First-principles data

Cd$_4$Hg$_2$S$_3$TeSe$_2$ [No. 8], (001) biaxial strain, ε = -1.2%
functional: r2SCAN meta-GGA
energy relative to the unstrained cell: 2.096 meV/atom
mean in-plane stress, positive in tension: -1.001 GPa

Mn$_2$CoGe [No. 216], (001) biaxial strain, ε = -2%
functional: PET-OMat-S (machine-learned potential)
energy relative to the unstrained cell: 7.225 meV/atom
mean in-plane stress, positive in tension: -4.773 GPa

hexagonal ZnS, strained +2.25% in shear between [0001] and [1$\bar{1}$00]
functional: PBEsol+U
energy relative to the unstrained cell: 0.875 meV/atom
shear stress: 0.677 GPa

Mg2Si [Fm-3m], +2% biaxial strain in the (001) plane, other dimensions held
functional: DFT-LDA
energy relative to the unstrained cell: 7.232 meV/atom
mean in-plane stress, positive in tension: 2.757 GPa